{"formula": "Pb(SCN)Cl", "sg": "Pnma, #62", "xc": "r²SCAN+rVV10", "calculated energy band gap [eV]": 3.38}
{"formula": "bismuth iodide (BiI3)", "sg": "P6322, #182", "xc": "GGA-PBE", "ρ [g/cm^3]": 5.53, "energy above the lowest-energy combination of other phases [meV per atom]": 83, "atomization energy per atom [eV/atom]": 2.02, "experimental value": "BiI3 (R-3): cohesive energy = 1.62 eV per atom (heats of formation); BiI3 (hexagonal, R-3): density = 5.778 g/cm³ (288 K)"}
{"formula": "TaFe3Sb2", "sg": "P-4m2, #115", "xc": "r²SCAN", "atomic volume [Å3/atom]": 17.3}
{"formula": "Y3Au3Sb4", "sg": "I-43d, #220", "xc": "GGA-PBE", "ρ [g/cm^3]": 9.07, "energy above the lowest-energy combination of other phases [meV per atom]": -49, "atomization energy per atom [eV/atom]": 4.08, "experimental value": "density = 9.35 g/cm³ (directly measured density)"}